DFT results

compound; space group; case; functional; remark; γ_surf [J/m²]; observed
(101̄0) wurtzite ZnTe surface; -; 7.4-Å-thick slab; PBEsol; -; 0.29; ZnTe (F-43m): surface energy = 0.56 J/m² ((110) face, fracture energy, fracture experiments)
(001) rock-salt ZrN surface; Fm3̄m; 18.2-Å-thick slab; PBEsol; -; 1.58; -
Heusler LiAg2Sn; Fm-3m; (110) surface, 9.3 Å film; PET-OMAD-S (machine-learned potential); -; 0.66; -
ZrPtSi; F-43m; (110) surface, 10.7 Å film; LDA; doubtful: it includes the strain energy of another functional's geometry; 2.28; -
FeB-type HfSi; Pnma; (100) surface, 10.2 Å film; PBEsol; -; 2.69; -
(110) RhAl₃ surface; P4/mmm; 10.1-Å-thick slab; r2SCAN; doubtful: it includes the strain energy of another functional's geometry; 1.67; -
IrCo2; Immm; (100) surface, 5.1 Å film; PBEsol; doubtful; 3.36; -
B2 KCl; Pm-3m; (110) surface, 7.9 Å film; LDA; doubtful: it includes the strain energy of another functional's geometry; 0.29; KCl (Fm-3m): mean surface energy = 0.11 J/m² (298 K)
(112̄0) α-Hf surface; -; 6.4-Å-thick slab; r2SCAN; doubtful: it includes the strain energy of another functional's geometry; 2.02; -
(001) In surface; Im3̄m; 9.5-Å-thick slab; PBE; -; 0.37; In (phase not stated): mean surface energy = 0.674 J/m² (high temperature, printed temperature unit doubtful)
(112̄0) Ge₃Si₃C₂ surface; P3m1; 5.0-Å-thick slab; PBE; doubtful: it includes the strain energy of another functional's geometry; 0.55; -
(001) rock-salt ZnO surface; Fm3̄m; 12.8-Å-thick slab; LDA (VWN); doubtful: it includes the strain energy of another functional's geometry; 1.00; -
(001) Fe₄Co surface; I4/mmm; 7.0-Å-thick slab; EAM (force field); -; 1.66; -
(001) B31 NiSi surface; -; 5.6-Å-thick slab; PBE; -; 1.80; -
(110) ZrNF surface; F4̄3m; 5.5-Å-thick slab; PBEsol; -; 1.23; -
(112̄0) Ga₃B₂As₄Sb surface; R3m; 7.7-Å-thick slab; PBE; -; 0.22; -
(112̄0) PtSeTe surface; P3m1; 9.8-Å-thick slab; PBEsol; -; 0.96; -
rutile VO2; P42/mnm; (001) surface, 7.1 Å film; BLYP; doubtful: it includes the strain energy of another functional's geometry; 1.07; -
(010) HfZr₂N₃ surface; Immm; 9.1-Å-thick slab; LDA; doubtful: it includes the strain energy of another functional's geometry; 1.91; -
(0001) WPb₂ surface; P6₂22; 10.1-Å-thick slab; PBE; -; 0.45; -
(100) Co₂C surface; Pnnm; 10.8-Å-thick slab; PBEsol; -; 2.73; -
Hf3ZrN4; C2/m; (010) surface, 6.4 Å film; PBEsol; -; 3.04; -
(110) rock-salt BaTe surface; -; 19.7-Å-thick slab; RPBE+D3; doubtful: it includes the strain energy of another functional's geometry; 0.57; -
(010) InGa₂AlP₄ surface; Cm; 7.9-Å-thick slab; PBE+D3(BJ); doubtful: it includes the strain energy of another functional's geometry; 0.95; -